[optB88-vdW//rev-vdW-DF2] reaction Mo((CH3)3CN)* → MoN* + CH3C(CH3)CH3* on Mo/N-terminated β-Mo2N(001) (remark: the same calculation in rev-vdW-DF2 missed its lab check; the program warned about an electronic state; the barrier may be too low, as DFT didn't follow the whole path): energy barrier for the surface reaction from the adsorbed initial state = 1.58 eV
[r2SCAN+rVV10//rev-vdW-DF2] the reaction Ru(Me-amd)2* → Ru(Me-amd)* + Me-amd* on Ru(0001), Me-amd: N,N'-dimethylacetamidinate (remark: the same calculation in rev-vdW-DF2 missed its lab check): energy barrier for the surface reaction from the adsorbed initial state = 0.79 eV